Simulation summary

UPd2Tl2S4 (space group No. 12)
functional: DFT-HSE06
computed band gap: 0.00 eV

Bi4Ba8O17 (space group No. 1)
functional: GW (G0W0 from r2SCAN)
computed band gap: 2.01 eV

Sc8Y (space group No. 139)
functional: DFT-r2SCAN
computed band gap: 0.00 eV

Zr8O2N (space group No. 164)
functional: DFT-r2SCAN
computed band gap: 0.00 eV

BaH2I (space group No. 38)
functional: DFT-HSE06
computed band gap: 4.06 eV

FrCl4F (space group No. 12)
functional: DFT-HSE06
computed band gap: 3.83 eV

C20H18FeO (space group No. 4)
functional: DFT-HSE06
computed band gap: 4.04 eV

Tl4TeSe4 (space group C2/m)
functional: DFT-HSE06
computed band gap: 0.19 eV

YTmRb2S4 (space group No. 10)
functional: DFT-HSE06
remark: 4f levels left out
computed band gap: 3.24 eV

PdAcTeO6 (space group No. 163)
functional: DFT-HSE06
computed band gap: 2.12 eV

ThLi2Cs2Se4 (space group No. 12)
functional: DFT-HSE06
computed band gap: 2.75 eV

orthorhombic iridium(VI) fluoride
functional: DFT-HSE06
computed band gap: 2.98 eV

BaNiSe2O8 (space group No. 148)
functional: DFT-HSE06
computed band gap: 5.15 eV

AgRaF4 (space group No. 140)
functional: DFT-HSE06
computed band gap: 3.02 eV

C15H15FN2O3 (space group P-1)
functional: r2SCAN+rVV10
computed band gap: 3.23 eV

YAgNa2Cl6 (space group No. 146)
functional: DFT-HSE06
computed band gap: 5.30 eV

CoCu2TeO6 (space group No. 15)
functional: DFT-HSE06
computed band gap: 1.55 eV

Hf2NiPdSn2 (space group Pm)
functional: DFT-HSE06
computed band gap: 0.29 eV

CaGeP2 (space group No. 15)
functional: DFT-HSE06
computed band gap: 1.54 eV

IrAsTe (space group No. 198)
functional: DFT-HSE06
computed band gap: 1.48 eV

Ba8Pd3Pt (space group R-3m)
functional: r2SCAN+rVV10
computed band gap: 0.00 eV

WVCa2O6 (space group No. 12)
functional: r2SCAN+U
computed band gap: 0.88 eV

La6CO3N2 (space group C2/m)
functional: DFT-HSE06
computed band gap: 0.00 eV

NpKRbF6 (space group No. 163)
functional: DFT-r2SCAN
computed band gap: 2.02 eV

MoO(PO4) (space group P-1)
functional: r2SCAN+U
computed band gap: 1.83 eV

VBiAgO5 (space group No. 2)
functional: DFT-HSE06
computed band gap: 1.86 eV

Mg2In3Sn (space group Fmmm)
functional: DFT-r2SCAN
computed band gap: 0.00 eV

Rb3Y3TiS8 (space group R-3m)
functional: DFT-HSE06
computed band gap: 2.26 eV

UPa3K4O12 (space group No. 229)
functional: DFT-r2SCAN
computed band gap: 1.78 eV

RhPtP (space group F-43m)
functional: DFT-HSE06
computed band gap: 0.00 eV

disodium pentasulfide (space group No. 32)
functional: DFT-HSE06
computed band gap: 2.53 eV

Mn5KCl12 (space group No. 11)
functional: DFT-HSE06
computed band gap: 0.43 eV